{"compound": "P_1 on Cu(100)", "method": "transition-state theory on PBEsol with r2SCAN+rVV10's prefactor", "remark": "the same calculation in r2SCAN+rVV10 missed its lab check on barriers", "k_hop per path along the easiest direction (T = 25 °C) [s⁻¹]": 8.2e-08, "k_hop per path along the easiest direction (T = 100 °C) [s⁻¹]": 0.00082, "k_hop per path along the easiest direction (T = 250 °C) [s⁻¹]": 30, "k_hop per path along the easiest direction (T = 400 °C) [s⁻¹]": 9900}
{"compound": "single Cu adatom on C-covered Ru(0001) (θ_C = 0.25 ML)", "method": "transition-state theory on r2SCAN+rVV10", "remark": "not checked against measurements; the added element's arrangement is assumed", "k_hop per path along the easiest direction (T = 25 °C) [s⁻¹]": 6.4e+07, "k_hop per path along the easiest direction (T = 100 °C) [s⁻¹]": 5.5e+08, "k_hop per path along the easiest direction (T = 250 °C) [s⁻¹]": 6.3e+09, "k_hop per path along the easiest direction (T = 400 °C) [s⁻¹]": 2.5e+10}